* Y<sub>2</sub>O<sub>3</sub>(111) (bixbyite, hydroxylated, bridging OH: 3.1 nm⁻²), Cl atom (in Cl3Hf; bonded to Hf; accepting an H bond from O) of reacted HfCl4 (split into Cl3Hf (on O and Y) and Cl (on Y)), adsorbate coverage of 0.52 per nm²: r²SCAN+rVV10 (remark: other products may be lower) chlorine–hafnium bond length 2.48 Å, H···A hydrogen-bond length (accepted from O) 2.33 Å, height z (z = 0 at the top heavy atom of the adsorbate-free surface) 2.1 Å
* OH-terminated m-ZrO<sub>2</sub>(-111) (4.5 bridging OH nm⁻²), Cl atom (in Cl2Hf; bonded to Hf, and to Zr of the surface) of the adsorbed product of the step O-H* + O-HfCl3* → (O)2HfCl2* + HCl (earlier: HfCl4 binds at O-H and loses Cl as HCl), adsorbate coverage of 0.75 per nm²: r²SCAN+rVV10 (remark: the product may have lower forms) chlorine–hafnium bond length 2.51 Å, bond length between adsorbate Cl and surface Zr 2.77 Å, height z (z = 0 at the top heavy atom of the adsorbate-free surface) 1.2 Å